Calculated properties

When rhombohedral CdHgZn2Se4 in No. 160 is calculated with DFT (PBEsol) (remark: without LO-TO splitting), the highest zone-center phonon is 222 cm⁻¹.

When monoclinic Zn3PI3 in No. 6 is calculated with r2SCAN meta-GGA, the static dielectric constant is 9.0.

When monoclinic Au3Ag2 in No. 12 (under an applied pressure of 2 GPa) is calculated with HSE06 hybrid DFT, the calculated band gap is 0.00 eV.

When In3AlSb4 in R3m is calculated with revTPSS, the calculated smallest direct gap is 0.159 eV.